DFT results

| Formula | Space group | Functional | Shear modulus [GPa] | Young's modulus [GPa] |
|---|---|---|---|---|
| cristobalite-type BAsO4 | I-4 | DFT-r2SCAN | 47 | 111 |
| Gd3MgO | Pm-3m | DFT-r2SCAN | 39 | 98 |
| Ni1 P1 | Pbca | r²SCAN+rVV10 | 81 | 209 |
| YCuSn2 | P4/nmm | DFT-r2SCAN | 38 | 96 |
| B2 Mo1 Ti1 | Amm2 | DFT-r2SCAN | 226 | 533 |
| ZnIn2SeS3 | P1 | DFT-r2SCAN | 20 | 52 |
| K3 S1 Se2 | P-62m | DFT-r2SCAN | 10 | 25 |
| rock-salt CaTe | Fm-3m | r²SCAN+rVV10 | 27 | 68 |
| As1 Pd1 Sb1 | P213 | r²SCAN+rVV10 | 49 | 127 |
| V1 W3 | Immm | DFT-r2SCAN | 128 | 335 |
| Hf2 N1 | Pnnm | DFT-r2SCAN | 119 | 298 |
| PbFCl-type LaSF | - | DFT-r2SCAN | 47 | 122 |
| C2 In3 La9 | P-3m1 | DFT-r2SCAN | 31 | 76 |
| Ag2GeTeS2 | Cc | r²SCAN+rVV10 | 12 | 34 |
| H1 Si3 Y5 | P63/mcm | DFT-r2SCAN | 61 | 146 |
| Tb2SeS2 | Immm | DFT-r2SCAN | 27 | 71 |
| Y4Al2O | I4/mmm | DFT-r2SCAN | 41 | 104 |
| Ag3 As1 S4 | Pmn21 | r²SCAN+rVV10 | 13 | 37 |
| Ba2 Ge1 Ir1 | R3m | r²SCAN+rVV10 | 6 | 17 |
| AgAl3As2Te2 | P-4m2 | DFT-r2SCAN | 26 | 67 |
| Ti1 W5 | Cmmm | DFT-r2SCAN | 111 | 293 |
| Ni5InAl4 | P4/mmm | DFT-r2SCAN | 70 | 184 |
| Al3 Cu13 | P4/mmm | DFT-r2SCAN | 50 | 136 |
| In2 P1 Sb1 | I-42d | r²SCAN+rVV10 | 28 | 71 |
| Be3 Ni4 Si1 | R-3m | DFT-r2SCAN | 64 | 174 |
| yavapaiite-type BaSn(PO4)2 | - | r²SCAN+rVV10 | 43 | 107 |
| C1 Si1 Ta2 | P63/mmc | DFT-r2SCAN | 120 | 309 |
| Gd1 Li1 S2 | R-3m | DFT-r2SCAN | 29 | 72 |
| rock-salt ThC | Fm-3m | DFT-r2SCAN | 78 | 196 |
| Ca1 Cd1 Se2 | P4/nmm | r²SCAN+rVV10 | 34 | 87 |
| Hg4In5Te | C2/m | DFT-r2SCAN | 8 | 23 |
| YAuSb | P63/mmc | DFT-r2SCAN | 35 | 91 |